{"formula": "cubic PbPd2Mn", "sg": "Fm-3m, No. 225", "case": "ε_biax = -1.2% in the (001) plane", "xc": "HSE06", "lowest Γ-point phonon frequency excluding acoustic modes (imaginary reported as negative) [cm^-1]": 85.99}